First-principles data

Compound & Space group & System & Method & Remark & Result \\
\hline
VCo$_2$Ga$_3$ & P4/mmm & neutral vanadium on the cobalt site, 24-atom supercell, referenced to the pure elements & PET-OMat-S (machine-learned potential) & - & formation energy 1.0 eV \\
ZrNi$_4$P$_2$ & P4$_2$/mnm & tungsten substituting for zirconium, 1 in every 4 substituted & rev-vdW-DF2 & - & DOS within ~0.4 eV of E$_F$ 0.696 states/eV per atom \\
Sc2HfPd9 & P4/mmm & neutral Pd vacancy (site 3 of 4), 24-atom cell & PBEsol & - & DOS within ~0.4 eV of E$_F$ 0.477 states/eV per atom \\
GdPt2In & P63/mmc & (10-10) surface, 11.8 Å film & HSE06 & - & workfunction 3.7 eV \\
Mg2Cd4S2TeSe3 & C2 & - & r2SCAN & - & mean atomic volume 22 Å³ per atom \\
AuGaS$_2$ & Cc & (010) face, 12.6 Å slab & rev-vdW-DF2 & - & E$_{vac}$ − E$_{VBM}$ 5.9 eV \\
SrLaO4 & C2/m & - & HSE06 & - & mean atomic volume 17 Å³ per atom \\
TiAuAl & F$\bar{4}$3m & (110) face, 8.5 Å slab & r²SCAN+SOC & doubtful: it includes the strain energy of another functional's geometry & surface energy σ 2.0 J/m² \\
NbNi$_2$Zn$_3$ & P4/mmm & (110) face, 8.1 Å slab & HSE06 & - & workfunction 4.4 eV \\
orthorhombic perovskite potassium trifluoromanganate & Pnma & cadmium substituting for manganese, 1 in every 8 substituted & HSE06 & not the ground state & total spin moment m$_s$ of the cell 35 μB; max. atomic spin moment m$_s$ 4.473 μB \\
chalcopyrite Ga$_2$AsSb & - & - & PBEsol & - & E$_{form}$ -0.2 eV atom⁻¹ \\
Cu$_5$Pt$_3$Ni$_6$ & Cm & - & PET-OMat-S (machine-learned potential) & - & E$_{form}$ 0.0 eV atom⁻¹ \\